Simulation summary

hexagonal gallium nitride, Si_N, total magnetic moment 0 μB for q = +3 and 1 μB for q = +2; HISS + one-dimensional multiphonon theory with HSE06 coupling (remark: it has rearranged away from the named sites; one charge is never the lowest (negative U); the same atoms are lower as another defect; from an extrapolated curve; other routes probably dominate; such values missed their lab check badly, and real capture can be far faster); direct multiphonon-emission cross section for conduction-band electron capture at room temperature, q = +3: 2.1e-24 cm²
diamond cubic silicon (Fd3̄m), Zrᵢ, total magnetic moment 2 μB for q = +2 and 3 μB for q = +1; HISS + one-dimensional multiphonon theory with HSE06 coupling (remark: the spin is unsure; from an extrapolated curve; other routes probably dominate; such values missed their lab check badly, and real capture can be far faster); σp (direct multiphonon, 300 K, q = +1): 2.7e-21 cm²